Calculated properties

* Pt2Si2SO5 (space group Cm): LDA (remark: doubtful: it includes the strain energy of another functional's geometry) E_mix (ref. PtSiS3 and PtSiO3, both C2/m) 146.0 meV/atom
* Pt2Si2S3O3 (space group Cm): PBEsol (remark: doubtful: it includes the strain energy of another functional's geometry) E_mix (ref. PtSiS3 and PtSiO3, both C2/m) 0.382 meV/atom
* Pt2Si2S5O (space group Cm): HSE06 (remark: doubtful: it includes the strain energy of another functional's geometry) E_mix (ref. PtSiS3 and PtSiO3, both C2/m) -3.048 meV/atom